DFT results

DD-PBE0 on HSE06 geometries predicts that Sc on Hf's site next to W on Hf's site in monoclinic HfO2 in P21/c (charge 0, spin 1/2, about C1 symmetry, nucleus: W with 7 O at 1.90 to 2.22 Å, part of the defect and with the most spin) (remark: transition-metal guests' couplings missed their lab check; much of the isotropic part may be the PAW potential's error; the PAW potential made test molecules' isotropic parts too large; the orbital term is left out, and may be large; the isotropic part lacks core polarization) has an isotropic component of the ¹⁸³W hyperfine interaction of -193 MHz.
LAK on r2SCAN geometries gives GaSb (F-43m) with S on 6.25% of the Sb sites (1.1×10²¹ cm⁻³) (periodic array of neutral dopants, at the undoped r2SCAN+rVV10 lattice, no spin-orbit coupling) (remark: the same calculation in HSE06 missed its lab check; the sampled k-points may miss some valleys) an upward shift of the absorption onset energy (pristine host, same electron density, uniform neutralising background) of 0.605 eV, an optical mass of the pristine host at the same free-electron density with compensating jellium of 0.211 mₑ and an intraband plasma frequency of the pure host at equal electron doping with a homogeneous neutralizing background of 2.68 eV.
PBEsol (partly with r2SCAN force constants) + T-matrix and Boltzmann transport gives Au on Al's site in wurtzite AlN in P63mc (neutral, 2 unpaired electrons, 1e20 defects/cm³, averaged over directions) (remark: the same calculation in r2SCAN missed its lab check; leaves out scattering by the defect's spin or reorientation; rough, as its electronic state depends on the k-points; sensitive to a small gap between the defect's levels) a phonon heat conductivity at a temperature of 200 K of 89.2 W/m-K, a phonon heat conductivity at a temperature of 400 K of 69.9 W/m-K and a phonon heat conductivity at a temperature of 600 K of 54.9 W/m-K.
optB88-vdW on rev-vdW-DF2 geometries predicts that an ordered monolayer of the phosphonic acid C4H11O3P (R-PO(OH)2 → RPO3H* + H*, R = butyl, H* on a surface anion) on bare α-Al2O3(1-102) (remark: this kind of calculation missed its lab check; at one density or more, protons moved, so the layer isn't quite the equation's product) has a molecular surface concentration (2.74 or 4.11, whichever has the lower energy per molecule) of 2.74 molecules/nm².
ωB97M-V/SMD//B3LYP-D4 predicts that the second transition state in the aqueous cleavage of the Si-O bond of Si(OH)2F-OH by F⁻ with NH4⁺ (3 further explicit waters, etchant at 1 mol/L, its parts already together, associative path; at this point: 2 H transfers) has a WBI of the Si–O bond to the leaving group of 0.58, an IAO net charge q(Si) of the central atom of 1.97 e and an IAO charge on the leaving O of -0.78 e.
LAK on r2SCAN geometries predicts that a Zn atom (bonded to 4 O; 2.35 Å from the defect) at an O vacancy with one H 3.9 Å away (charge -1; as H on metal; the missing O was bonded to 4 Zn; the metals nearest to the vacant site are Zn at 1.6 Å, Zn at 1.8 Å, Zn at 1.9 Å, Zn at 2.1 Å and Zn at 2.9 Å) in amorphous ternary oxide containing gallium and zinc in a mole ratio of 1 to 2 (remark: such values missed their lab check; a learned potential made the glass; it may ionize in a larger cell; metals trap two of the electrons, and in HSE06 such forms are almost never as stable as charge +1) has a C_Q (e²qQ/h) of ⁶⁷Zn of 30.1 MHz.
r2SCAN+rVV10 predicts that the etch step (*N)(*O)2SiF + HCl(g) → (*O)2SiClF···*NH (HCl adding across the Si-N back bond) on a-Si2N2O slab carrying 1.7 NH2, 3.4 OH and 3.4 NH per nm² of surface (at the Si that starts bonded to F at 1.59, O at 1.62, O at 1.62 and N at 1.70 Å, 1.18 nm² cell) (remark: not checked against measurements; a proton is already shared or passed in the adsorbed state; one patch of a glass that a learned potential made; one site of one small amorphous model; the surface is metastable, as it has a lower form) has a pre-reaction adsorption energy (negative = favorable) of -0.72 eV.
PBEsol on r2SCAN+rVV10 geometries gives a ferroelectric Pca2_1 ZrO2(001) film sandwiched between Mo(110) electrodes under short-circuit conditions (8 cation planes thick, bcc Mo strained to fit the film, abrupt single-domain model, polarization counted from cubic fluorite, with 1/2 O added and 1/2 H added for each outermost cation at its top interface) (remark: not checked against measurements; such voltages were far off in lab checks, mostly with the wrong sign) an internal bias voltage at zero displacement field (top minus bottom electron barrier height) of -0.09 V.
r2SCAN gives S-for-Co substitution at the coincidence-site-lattice interface of CoSi2(111) (Si-terminated) and TaN(0001) (WC-type, Ta-terminated) (solute replacing Co, d = 1.5 Å from the interface plane, solute density 1/0.86 nm⁻², coincidence cell 7:12, twist 10.9°, ε(TaN) = -2.2%, -2.2%) (remark: not checked against measurements; an idealized interface, with no sites tried inside the TaN) a solute segregation energy, referenced to a substitutional site in bulk CoSi2 (negative values favour segregation) of 0.93 eV.
LAK on r2SCAN geometries gives an O atom (bonded to 2 In and 1 Ga; 3.70 Å from the defect) at an O vacancy (charge +2; the missing O was bonded to 2 In, 1 Ga and 1 Zn; nearest metals In at 2.3 Å, In at 2.3 Å, Ga at 2.3 Å, Zn at 2.4 Å and Ga at 3.6 Å) in amorphous In-Ga-Zn-O (In:Ga:Zn = 3:2:1) (remark: such values missed their lab check; a learned potential made the glass; includes a lasting rearrangement of the glass) an oxygen-17 quadrupolar coupling C_Q of 3.07 MHz.
r2SCAN+rVV10 predicts that a C atom (in C3MnO3; bonded to O and Mn; one of 3 alike) of the adsorbed product of the step O-H* + Mn(MeCp)(CO)3 → O-Mn(CO)3* + MeCpH on α-cristobalite SiO2(101) with 4.9 single silanols per nm² (coverage 0.61 per nm²) (remark: the product may have lower forms) has a r(C-O) of 1.15 Å, a r(C-Mn) of 1.76 Å and a height h above the top non-H atom of the adsorbate-free slab of 1.1 Å.
r2SCAN gives an O atom (bonded to 2 In and 1 Zn; 3.76 Å from the defect) at an O vacancy holding two H (charge 0; as two H on metals; the missing O was bonded to 2 In and 2 Zn; nearest metals In at 2.1 Å, Zn at 2.2 Å, Zn at 2.4 Å, In at 2.8 Å and Zn at 3.0 Å) in amorphous ternary oxide containing indium and zinc in a mole ratio of 1 to 2 (remark: not checked against measurements; a learned potential made the glass; includes a lasting rearrangement of the glass; with the core hole its sign may differ) an initial-state O 1s binding energy relative to the average for oxygen in the defect-free film of -0.03 eV and an initial-state chemical shift of the O 1s XPS binding energy from the same atom's defect-free value of 0.18 eV.